First-principles data

Within MACE-MPA-0 (machine-learned potential), Ga<sub>3</sub>AlAs<sub>4</sub> (010) (Cm, #8) (10.2 Å slab) is found to have a surface energy per unit area of 0.60 J/m2. Within PBE, ZrAsP (Pmc2<sub>1</sub>, #26) is found to have a density of states within about 0.4 eV of the Fermi energy of 0.180 states/eV per atom. Antimony on the tungsten site (Sb<sub>W</sub>) in WMoO<sub>4</sub> (P-6m2, #187) (1-in-4 replacement) was studied in LDA, where its calculated occupied-unoccupied gap equals 0.000 eV. Within WC, a sheet of W3ReS6Se2 (Cm) (1 layer) (remark: doubtful) is found to have an E<sub>vac</sub> − E<sub>F</sub> of 4.10 eV. HfNi<sub>4</sub>P<sub>2</sub> (P4<sub>2</sub>/mnm, #136) was studied in PBEsol, where its volume per atom equals 11.8 Å³ per atom. Within PBE, KSbSe<sub>2</sub> (001) (P2/c, #13) (18.8 Å slab) is found to have an electron affinity (EA) of 3.82 eV. Within PET-MAD-S 1.6 (machine-learned potential), Ag<sub>2</sub>CuSn (010) (P2<sub>1</sub>/m, #11) (6.9 Å slab) is found to have a surface energy per unit area of 0.82 J/m2. A thin (001)-oriented layer of ytterbium(II) telluride (film thickness ~12 Å) was studied in r2SCAN (remark: 4f levels left out), where its ionization energy equals 4.98 eV. Cu<sub>2</sub>InGaO<sub>4</sub> (10-10) (P-3m1, #164) (10.9 Å slab) was studied in revPBE+D3(BJ), where its calculated minimum direct band gap equals 0.769 eV. Within PET-OMat-S (machine-learned potential), gudmundite (FeSbS) is found to have a formation energy of -0.37 eV/atom. An ultrathin sheet of 1T-hafnium(IV) selenide (1L) was studied in PBE, where its electron affinity (EA) equals 4.95 eV. A thin (110)-oriented layer of NiAg (approx. thickness 8 Å, Li instead of the outermost Ag) was studied in PBEsol, where its E<sub>vac</sub> − E<sub>F</sub> equals 3.42 eV. Ru<sub>7</sub>Rh<sub>3</sub> (P-6m2, #187) was studied in PBEsol, where its formation energy equals 0.00 eV/atom. A thin (001)-oriented layer of molybdenum digermanide (film thickness ~8 Å) was studied in r2SCAN, where its density of states within about 0.2 eV of the Fermi energy equals 0.567 states/eV per atom. Barium on the strontium site (Ba<sub>Sr</sub>) in tetragonal strontium acetylide (1-in-8 replacement) was studied in r2SCAN+rVV10, where its substitution energy equals 0.37 eV. Within PBEsol, BaNiS<sub>2</sub> (P4/nmm, #129) is found to have a formation energy of -1.30 eV/atom. Experimentally, undoped CdS (wurtzite, P63mc) has a band gap of 2.45 eV (direct). Antimony on the cadmium site (Sb<sub>Cd</sub>) in greenockite (cadmium(II) sulfide) (25% Sb-doped) was studied in LDA, where its calculated widest DOS gap near the Fermi level E<sub>F</sub> equals 0.311 eV and its calculated occupied-unoccupied gap equals 0.000 eV. Within PET-OMat-S (machine-learned potential), the neutral germanium self-interstitial (Ge<sub>i</sub>) in GeSi<sub>2</sub>N<sub>4</sub> (Pm, #6) (vs. pure elements, 42 atoms/cell) is found to have a formation enthalpy of 4.66 eV. A thin (11-20)-oriented layer of tantalum(III) nitride (approx. thickness 9 Å, Mo instead of the outermost Ta) was studied in PBE, where its density of states within about 0.2 eV of the Fermi energy equals 0.537 states/eV per atom. zircon-type scandium(III) phosphate (110) (I4<sub>1</sub>/amd, #141) (7.1 Å slab) was studied in PET-OMAD-S (machine-learned potential), where its surface energy per unit area equals 0.89 J/m2. Within r2SCAN, WTiO<sub>4</sub> (100) (Imm2, #44) (8.0 Å slab) is found to have a net spin moment of 0.33 μ_B/atom. A (001) film of AlAs (about 8 Å thick, with Sb for the outermost Al) was studied in optB88-vdW, where its density of states within about 0.2 eV of the Fermi energy equals 0.446 states/eV per atom. In experiments on MgSe (NaCl type (B1), Fm-3m), the formation enthalpy is -272 kJ/mol (298 K). Within PBEsol, zincblende magnesium selenide is found to have a formation energy of -1.21 eV/atom. The (100) surface of Ti2GeSi3 (C2) (4.2 Å film) was studied in PBEsol, where its average distance from each atom to its closest neighbor equals 2.460 angstrom, its slab thickness d between the centres of the outermost atoms equals 2.442 angstrom and its smallest interatomic separation equals 2.405 angstrom.